DFT results

MACE-MPA-0 (machine-learned potential) predicts that ordered Nb$_{0.75}$Ta$_{0.25}$Mo (P4/mmm) has a bulk modulus of 259 GPa.
PBEsol+DMFT gives CuNi$_{2}$S$_{6}$ (C2/m) (with the lattice vectors of Ni$_{2}$CuSe$_{6}$) a largest lasting moment of a d shell in the paramagnet of 0.051 μB, a largest instantaneous moment of a d shell of 1.115 μB and a mass enhancement of the quasiparticles of 1.063.